Computed values

Within r2SCAN+rVV10, TiN(111) with 1 ML O on the next N sites, H on 1/3 of the O, and adsorbed BCl₃ (molecularly adsorbed at 1.08 per nm²) (remark: not checked against measurements; an idealized termination) is found to have an Ead (negative values indicate attraction to the surface) of -1.33 eV. Within r2SCAN+rVV10, α-cristobalite SiO₂(101) with 4.9 Si-CH₃ per nm² and adsorbed PH₃ (molecularly adsorbed at 0.61 per nm²) (remark: not checked against measurements) is found to have an Ead (negative values indicate attraction to the surface) of -0.18 eV. the TiCl₄/NiO(100) adsorption system with a bare substrate (molecularly adsorbed at 0.73 per nm²) was studied in r2SCAN+rVV10 (remark: not checked against measurements; no Hubbard U), where its Ead (negative values indicate attraction to the surface) equals -2.83 eV. the NH₃/NiAl(110) adsorption system with a bare substrate (molecularly adsorbed at 1.08 per nm²) was studied in rev-vdW-DF2 (remark: the same calculation in r2SCAN+rVV10 missed its lab check), where its Ead (negative values indicate attraction to the surface) equals -0.88 eV. Within RPBE//rev-vdW-DF2, BH₂N(C(CH₃)(NCH₃))(CH₃) on a (111)-oriented Ir surface (remark: the same calculation in rev-vdW-DF2 missed its lab check; a bond is so stretched that an adsorbate may be little more than its pieces; some starts fell apart, so it may be short-lived) is found to have an adsorption energy, with more negative values meaning stronger binding of -0.73 eV and an E_f (vs. BH₃(g), NH₃(g), CH₄(g), H₂(g)) of 3.32 eV. O₃(ads) on Cu(111) was studied in rev-vdW-DF2 (remark: this method missed its lab check; some starts fell apart, so it may be short-lived), where its adsorption energy, with more negative values meaning stronger binding equals -2.43 eV and its formation energy referenced to gas-phase H₂O and H₂ equals 6.16 eV. Within RPBE//rev-vdW-DF2, HCl adsorbed on Si-terminated C54-TiSi2(111) (remark: the same calculation in rev-vdW-DF2 missed its lab check) is found to have an adsorption energy, with more negative values meaning stronger binding of 0.03 eV. Hf(OiPr)4 adsorbed on 4H-SiC(0001), with one OH on each top Si atom (molecularly adsorbed at 0.56 per nm²) was studied in r2SCAN+rVV10 (remark: not checked against measurements; an idealized termination; counts from the monomer, though the vapour can be largely dimers), where its Ead (negative values indicate attraction to the surface) equals -1.36 eV. Within r2SCAN+rVV10//rev-vdW-DF2, CH₃N(CH₃)CH₂CHCH₂ adsorbed on the Ni/Si-terminated NiSi(111) surface (remark: the same calculation in rev-vdW-DF2 missed its lab check) is found to have an adsorption energy, with more negative values meaning stronger binding of -2.73 eV and a formation energy referenced to gas-phase CH₄, NH₃ and H₂ of 3.27 eV. adsorbed SiH₄ on tetragonal MoSi₂(112) (Si termination, 12.1 O/nm² preadsorbed) (supercell area of 1.24 nm²) was studied in rev-vdW-DF2 (remark: this method missed its lab check on clean surfaces; the surface itself rearranges; the layer has a lower arrangement that the search missed; may include a further rebuilding of the surface), where its adsorption energy, with more negative values meaning stronger binding equals -0.42 eV. Ru(EtCp)2 adsorbed on bare rutile TiO2(110) (molecularly adsorbed at 0.87 per nm²) was studied in RPBE-D3//r2SCAN+rVV10 (remark: not checked against measurements; depends on the slab's thickness), where its Ead (negative values indicate attraction to the surface) equals -1.15 eV. SiCl3N(C(CH3)(NCH3))(CH3) adsorbed on Si-terminated MnP-type RhSi(011) (axes b < a < c) was studied in rev-vdW-DF2 (remark: this method missed its lab check; a lower, chelated state may have been missed), where its adsorption energy, with more negative values meaning stronger binding equals -1.29 eV and its E_form relative to CH₄, NH₃, SiH₄, HCl and H₂ gases equals 0.17 eV.